DFT results

| Formula | Space group | Functional | DOS within ~0.4 eV of EF [states/eV per atom] |
|---|---|---|---|
| Ca-Ag-Zn compound Ca2AgZn5 | P2_1/m, No. 11 | HISS | 0.371 |